First-principles data

Task: estimate the LAK + Landauer transport result for W at the (10-11)[1-210] symmetric tilt grain boundary in hcp Ru (substituting for Ru, 1.52 solute atoms per nm²) (remark: the same calculation in r2SCAN missed its lab check on pure metals' clean boundaries; may not be converged).
Answer: segregation-induced change in GB specific resistance 0.046 fΩ m², specific resistance (resistance × area) 0.334 fΩ m², mean electron reflectance 35.2 % and ballistic Landauer conductance per unit area 1.055 ×10¹⁵ S/m²

Q: What does r2SCAN + Landauer transport give for interstitial N at the asymmetric 52.2° grain boundary (3 -4 0)/(2 -11 10) (Σ75) in fcc Cu (site ranked 64 of 90 from the most stable by a learned potential, 1.04 solute atoms per nm²) (remark: this method missed its lab check on pure metals' clean boundaries)?
A: The segregation-induced change in GB specific resistance is 0.146 fΩ m², the specific resistance (resistance × area) is 0.342 fΩ m², the mean electron reflectance is 28.6 % and the ballistic Landauer conductance per unit area is 0.8344 ×10¹⁵ S/m².

Task: estimate the PBEsol + Landauer transport result for the fcc Rh Σ5(001) twist GB with Si solute (substituting for Rh, 2.77 solute atoms per nm²) (remark: the same calculation in r2SCAN missed its lab check on pure metals' clean boundaries; the solute changed the boundary's structure; may not be converged).
Answer: segregation-induced change in GB specific resistance 0.041 fΩ m², specific resistance (resistance × area) 0.462 fΩ m², mean electron reflectance 52.2 % and ballistic Landauer conductance per unit area 1.129 ×10¹⁵ S/m²

Q: What does r2SCAN + Landauer transport give for Mg at the Σ5 (210)[001] symmetric tilt grain boundary in bcc Mo (substituting for Mo, 1.13 solute atoms per nm²) (remark: this method missed its lab check on pure metals' clean boundaries; may not be converged)?
A: The segregation-induced change in GB specific resistance is 0.050 fΩ m², the specific resistance (resistance × area) is 0.996 fΩ m², the mean electron reflectance is 54.7 % and the ballistic Landauer conductance per unit area is 0.5492 ×10¹⁵ S/m².

Q: What does r2SCAN + Landauer transport give for W_Ni substitution at the Σ3 (112)[1-10] STGB in CsCl-type NiAl (4.98 solute atoms per nm²) (remark: this method missed its lab check on pure metals' clean boundaries; may not be converged)?
A: The segregation-induced change in GB specific resistance is 0.862 fΩ m², the specific resistance (resistance × area) is 1.15 fΩ m², the mean electron reflectance is 54.7 % and the ballistic Landauer conductance per unit area is 0.4742 ×10¹⁵ S/m².

Task: estimate the LAK + Landauer transport result for P replacing Ni at a (101) twin boundary in NiSi (MnP-type) (1.98 solute atoms per nm²) (remark: the same calculation in r2SCAN missed its lab check on pure metals' clean boundaries; a lower structure may exist; may not be converged).
Answer: segregation-induced change in GB specific resistance -0.24 fΩ m², specific resistance (resistance × area) 1.51 fΩ m², mean electron reflectance 48.3 % and ballistic Landauer conductance per unit area 0.3201 ×10¹⁵ S/m²

Task: estimate the LAK + Landauer transport result for P_Al substitution at the Σ3 (111)[1-10] STGB in CsCl-type RuAl (6.49 solute atoms per nm²) (remark: the same calculation in r2SCAN missed its lab check on pure metals' clean boundaries; may not be converged).
Answer: segregation-induced change in GB specific resistance 0.2 fΩ m², specific resistance (resistance × area) 1.73 fΩ m², mean electron reflectance 70.5 % and ballistic Landauer conductance per unit area 0.4088 ×10¹⁵ S/m²

Task: estimate the LAK + Landauer transport result for titanium on the Sc sublattice at the Σ5 (310)[001] symmetric tilt grain boundary in L1₂-ordered Al3Sc (0.95 solute atoms per nm²) (remark: the same calculation in r2SCAN missed its lab check on pure metals' clean boundaries; may not be converged).
Answer: segregation-induced change in GB specific resistance -0.040 fΩ m², specific resistance (resistance × area) 1.77 fΩ m², mean electron reflectance 50.6 % and ballistic Landauer conductance per unit area 0.2852 ×10¹⁵ S/m²

Task: estimate the r2SCAN + Landauer transport result for Ag occupying Mo sites at a symmetric tilt boundary in C11b MoSi2 (boundary plane (112), tilt axis [1-10]) (1.22 solute atoms per nm²) (remark: this method missed its lab check on pure metals' clean boundaries; may not be converged; sensitive to the cell, as the crystal has few channels).
Answer: segregation-induced change in GB specific resistance -4 fΩ m², specific resistance (resistance × area) 10.8 fΩ m², mean electron reflectance 58.4 % and ballistic Landauer conductance per unit area 0.05403 ×10¹⁵ S/m²